First-principles data

compound  space group  system  method  result  measured
YCI  C2/m  -  optB88-vdW  D(E) averaged from about 0.4 eV below to about 0.4 eV above EF 0.261 states/eV per atom  -
2H-silver aluminum oxide  -  -  HSEsol  computed energy band gap 2.94 eV  AgAlO2 (β, cristobalite type): band gap = 2.83 eV
altaite (lead(II) telluride)  -  Ga-on-Pb substitution (Ga_{Pb}), 1 in 16  PBE  lattice parameter a 6.523 Å; average of the 6 shortest interatomic distances from the doping site 3.159 Å; relative variation of the volume per atom -1.404 %  -
t-zirconium dioxide  -  (100) surface plane, 9.1 Å film  LDA  specific surface energy 1.80 J m-2  ZrO2 (tetragonal, P42/nmc): mean surface energy = 0.9 J/m² (nanostructure, surface enthalpy, nanocrystalline samples, area from XRD crystallite size, oxide melt solution calorimetry)